First-principles data

Task: estimate the rev-vdW-DF2 result for the elementary step Si3H8* → SiH3SiH2* + SiH3* on Ru/Si-terminated RuSi(110) in the CsCl structure, precovered with 14.4 Si nm⁻² (slab area 0.97 × 10⁻¹⁴ cm² per cell).
Answer: Si···Si distance in the TS, breaking bond 2.63 Å, TS imaginary mode frequency with a frozen slab (absolute value) 164 cm-1, net atomic Bader charges summed over the adsorbate in the transition state 0.00 e and ZPE correction to Ea,fwd -0.02 eV

Task: estimate the rev-vdW-DF2 result for the reaction Si2H6* → 2 SiH3* on Co/Si-terminated CoSi(100) precovered with 3.2 Me-amd per nm² (1.56 nm² cell, Me-amd: N,N'-dimethylacetamidinate) (remark: the layer has a lower arrangement that the search missed; the saddle has no imaginary mode on a rigid slab).
Answer: Si···Si distance in the TS, breaking bond 3.37 Å, net atomic Bader charges summed over the adsorbate in the transition state -0.18 e and ZPE correction to Ea,fwd -0.01 eV